First-principles data

crystal, space group, case, method, remark, result
gold, R-3m, -, r2SCAN, -, b* 9
KZn2(BO3)Br2, R32, holes, HSE06+SOC, -, Seebeck coefficient at 900 K and a carrier concentration of 1e+18 cm⁻³ 796 uV/K; Seebeck coefficient at 900 K and a carrier concentration of 1e+19 cm⁻³ 598 uV/K; Seebeck coefficient at 900 K and a carrier concentration of 1e+20 cm⁻³ 400 uV/K; Seebeck coefficient at 900 K and a carrier concentration of 1e+21 cm⁻³ 213 uV/K
A-site-ordered perovskite Mn4Cu3TmO12, -, -, r2SCAN, -, TC (4f magnetic moments excluded) 305 K; mean-field ordering temperature excluding 4f moments 346 K; Curie-Weiss temperature ΘCW (4f moments not included) 346 K; width of the magnon spectrum 90 meV; spin-wave stiffness 340 meV Å²; micromagnetic exchange stiffness 7.2 pJ/m
AuYCaS3, Cmcm, -, r2SCAN, -, electric field gradient (EFG) Vzz at gold nuclei 14.7 ×10²¹ V/m²; gold electric field gradient (EFG) asymmetry parameter 0.78; magnitude of the Au quadrupole coupling constant 195 MHz; highest nuclear quadrupole resonance frequency of gold 107 MHz
Ir2VTi3, P-3m1, Mössbauer hyperfine parameters of 193Ir, r2SCAN, -, quadrupole splitting ΔEQ of Ir 0.25 mm/s; electric field gradient (EFG) Vzz at iridium nuclei 1.63 ×10²¹ V/m²; iridium electric field gradient (EFG) asymmetry parameter 0.00
magnesium cyanamide, I-42d, T = 300 K, r2SCAN, -, cutoff frequency for 90% of the phonon heat transport in 100 nm grains 277 1/cm
CaCu3Ir4O12, Im-3, 193Ir Mössbauer spectrum, r2SCAN, -, quadrupole splitting ΔEQ of Ir 1.38 mm/s; electric field gradient (EFG) Vzz at iridium nuclei 8.97 ×10²¹ V/m²; iridium electric field gradient (EFG) asymmetry parameter 0.00
Y5Ge3–In2AsP(110) interface, -, -, r2SCAN with HSE06 band edges, this method failed its lab check, Schottky barrier to the conduction band -0.04 eV; Schottky barrier to the valence band 0.79 eV